First-principles data

We ran PET-OMat-S (machine-learned potential) on Ta3NbSe3S3 (space group Pm, No. 6) and found that its transverse speed of sound in a polycrystal is 2.261 km/s and its elastic Debye temperature is 278.7 K. When oxygen replacing nitrogen (site 3 of 3) in In3Ga2N5 (space group Imm2, No. 44) (sublattice concentration 1/15) is calculated with SevenNet-l3i5 (machine-learned potential), the substitution energy is -2.41 eV. We ran MS0 on the (11-20) surface of NaLi2LaP2 (space group P-3m1) (8.6 Å film) and found that its ionization potential is 3.81 eV. When the (010) surface of Sc2MnFeCGe2 (space group Cm) (5.5 Å film) is calculated with DFT (LDA), the work function is 4.02 eV. When a neutral missing arsenic atom (next to 4 Ga) in InGa4BAs6 (space group P-4m2, No. 115) (simulation box of 24 atoms) is calculated with DFT (r2SCAN), the calculated gap between filled and empty levels is 0.000 eV. When calcium replacing strontium in cubic double perovskite Sr2AlTaO6 (sublattice concentration 1/8) is calculated with hybrid DFT (HSE06), the calculated widest gap near the Fermi level is 5.269 eV and the calculated gap between filled and empty levels is 5.269 eV. We ran DFT (r2SCAN) on P substituting for O (next to 1 W) in Bi6WO12 (space group R-3) (1 in 24) and found that its net spin moment of the cell is 1 μB and its largest spin moment on one atom is 0.483 μB. We ran hybrid DFT (HSE06) on Sc3BPb (space group R-3m, No. 166) and found that its calculated gap between filled and empty levels is 0.000 eV.